| Compound | Space group | System | Theory | Remark | Result |
|---|---|---|---|---|---|
| bixbyite In2O3 | Ia-3 | N on O's site, in its lowest form at each charge | DD-r2SCAN | the supercell may bias an open shell's anisotropy; not checked against measurements | algebraically smallest eigenvalue of P_ij, the elastic dipole tensor, in the 0 charge state (positive if the crystal expands) 1.8 eV; P_2 (q = 0), elastic dipole tensor eigenvalue with P_1 ≤ P_2 ≤ P_3 (positive for expansion) 2.2 eV; maximum eigenvalue of the elastic dipole tensor P_ij for q = 0 (positive = expansive) 5.1 eV |
| Al3Ni2 | No. 164 | Cu_Al, Al 1a site | RPBE + defect scattering theory | not checked against measurements | orientationally averaged specific residual resistivity (dilute limit) 5.89 μΩ cm per at.% |
| clean (100) surface of silicon with p(2×2) ordering of buckled dimers | - | C atom (in CHO2; bonded to H and 2 O) of reacted HCOOH (split into CHO2 (on Si) and H (on Si)), θ = 0.85 nm⁻² | r2SCAN on r2SCAN+rVV10 geometries | other products may be lower; less sure, as electrons probably drifted into a level that the hole pulls down | net Bader charge of the core-ionized carbon atom, core-hole charge included 0.47 e; number of electrons gained by the adsorbate on core-hole formation from Bader analysis, which overestimates the charge transfer 0.52 |
| β-Si3N4(0001) with 6.0 OH and 6.0 NH per nm² | - | tricarbonyl(1,3-cyclohexadiene)ruthenium adsorbed, 1.50 nm² cell | ωB97M-V//r2SCAN+rVV10 | not checked against measurements; the slab has a lower form | adsorption energy of the intact molecule, negative when bound -0.71 eV |